Task: estimate the v2-sregTM result for the layered perovskite Sr2RuO4(0 0 1) surface (d_slab = 12.7 Å).
Answer: work function 2.6 eV

Q: What does r²SCAN+D3(BJ) give for Na2ScO6I [R-3, no. 148]?
A: The volume is 12 Å³/atom.

Task: estimate the PBEsol+U result for Y2NiF8 [C2/m].
Answer: largest spin moment on one atom 1.794 μB

Task: estimate the SCAN+rVV10 result for a neutral H interstitial in HfPtGe [Pnma] (24-atom cell, from the pure elements) (remark: doubtful: it includes the strain energy of another functional's geometry).
Answer: formation energy 0.5 eV

Task: estimate the HISS+SOC result for the (110) surface of TaW2Mo [F-43m] (9.0 Å film).
Answer: calculated band gap 0.0 eV

Task: estimate the PBEsol result for CaMg2AsP [Cmmm].
Answer: highest zone-centre vibration of the computed cell 397.2 cm⁻¹

Q: What does PBEsol give for the CrIr3(1 1 1) surface [Pm-3m, no. 221] (d_slab = 4.4 Å)?
A: The net magnetic moment is 0.0 μB/atom.

Q: What does r²SCAN give for a (010) slab of Hf3Ti2In (thickness ≈ 13 Å, indexed as {110} in the underlying tetragonal cell, Mn substituted for the outermost Ti)?
A: The work function is 3.7 eV.

Task: estimate the HSE06 result for the Rh5In6(0 0 1) surface [Immm, no. 71] (d_slab = 20.3 Å).
Answer: calculated band gap 0.0 eV

Q: What does PBEsol give for Cd at the Zn position (Cd(Zn)) in Pd8AuZn2 [Immm, no. 71] (1 out of 6)?
A: The lattice constant a is 4.080 Å, the lattice constant b is 6.849 Å, the lattice constant c is 11.91 Å, the mean distance from the doped site to its 10 nearest neighbours is 2.699 Å and the change in volume per atom is 1.294 %.

Q: What does PET-OMat-S (machine-learned potential) give for a neutral Ni-on-Ag antisite defect (Ni(Ag)) in NiAgIn4 [P4/mmm, no. 123] (24-atom supercell, elemental reference states)?
A: The formation energy is -0.1 eV.

Q: What does HISS give for the K2CuNbSe4(1 0 0) surface [Fddd, no. 70] (d_slab = 4.3 Å) (remark: doubtful: a missing or small moment may come from starting with too little spin, or none)?
A: The calculated band gap is 0.0 eV.